Ge2Pb5C5 [P3m1]
functional: MACE-MPA-0 (machine-learned potential)
remark: doubtful: it includes the strain energy of another functional's geometry
formation energy: 1.4 eV/atom

rhombohedral LaGaO3 [R-3c], -0.75% uniaxial strain along [0001]
functional: r2SCAN+D4
effective mass of electrons: 0.49 m₀

TiHf2S5Se, 2D sheet
functional: PBE
electron affinity χ: 5.5 eV

Ga4AlP5 [I-4m2]
functional: LDA
directional harmonic mean hole mass ⟨1/mh*⟩⁻¹: 0.227 m₀

CoPt2HfSi4 [Pm]
functional: PET-OMat-S (machine-learned potential)
polycrystalline shear modulus in the Voigt-Reuss-Hill approximation: 29.79 GPa
Hill Young's modulus EH: 83.81 GPa
Poisson's ratio (Voigt–Reuss–Hill average): 0.407
polycrystalline longitudinal elastic wave velocity vl: 4.351 km s⁻¹
S-wave velocity of the polycrystalline material: 1.725 km s⁻¹
Debye temperature derived from elastic moduli: 234.2 K

NbVS4 [Cmmm]
functional: revPBE
atomic volume: 19 A^3/atom

ZnCdMg2Se4 [P3m1]
functional: PET-OMAD-S+D3(BJ) (machine-learned potential)
min. optical phonon freq. at Γ (imag. as negative): 28.74 cm-1

GeSi2O6 [C2]
functional: PBE0@PBE
calculated bandgap energy: 7.5 eV

CdGaCu [Pmmm]
functional: PBE
density of states within about 0.2 eV of the Fermi energy: 0.313 states/eV per atom
average electron speed at the Fermi level: 10.45 10⁵ m/s

Ga3LuO6 [R3]
functional: SevenNet-l3i5 (machine-learned potential)
atomic volume: 11 A^3/atom

tin carbide [P63mc]
functional: GLLB-SC
calculated lowest direct band-gap energy E_dir: 1.243 eV

AgSc2KSe4 [P2/m]
functional: PET-MAD-S 1.6 (machine-learned potential)
min. optical phonon freq. at Γ (imag. as negative): -30.92 cm-1

CrAgScO4 [Imma]
functional: PBE+U
formation energy: -2.3 eV/atom

B20 nickel monosilicide [P213], uniaxially strained by +3% along [110]
functional: PBE
remark: doubtful
maximum distance from Si to its first-shell neighbors: 2.480 Å

AuCr2 [I4/mmm]
functional: r2SCAN
remark: doubtful
calculated bandgap energy: 0.0 eV

Hg2Cd2S3Se [P3m1], (10-10) biaxial strain, ε∥ = +2%, ε⊥ = 0
functional: PET-OMat-S (machine-learned potential)
min. optical phonon freq. at Γ (imag. as negative): 24.32 cm-1

lanthanum lutetium oxide [P63/mmc], under 4 GPa
functional: PET-MAD-S 1.6 (machine-learned potential)
atomic volume: 16 A^3/atom

GaPtAg2 [F-43m]
functional: LDA
formation energy: -0.2 eV/atom

LaKSiS4 [P21/m], ε = -1.5% along [100], all other strain components zero
functional: HSE06@PBE
calculated lowest direct band-gap energy E_dir: 3.850 eV

GeSiCSn [P3m1]
functional: PBEsol
lattice parameter a: 3.680 Å
c lattice constant: 18.68 Å
density: 5.264 g/cm3
mean NN distance: 2.126 Å
distance from silicon to the closest atom in its first coordination shell: 1.868 Å
maximum distance from Si to its first-shell neighbors: 1.899 Å

KAs4O6I [P6/mmm]
functional: r2SCAN
remark: without LO-TO splitting
top zone-centre optical mode: 784 cm-1

Zn4Cu2AuCo [Pmmm]
functional: TPSS
density of states within about 0.2 eV of the Fermi energy: 0.431 states/eV per atom

Y4S5O [Cm]
functional: MACE-MPA-0+D3(BJ) (machine-learned potential)
remark: without LO-TO splitting
top zone-centre optical mode: 502 cm-1

molybdenum diselenide, 2D sheet, uniaxial ΔL/L0 = +1.2% along the in-plane direction orthogonal to a shortest lattice vector
functional: LDA
electron affinity χ: 3.8 eV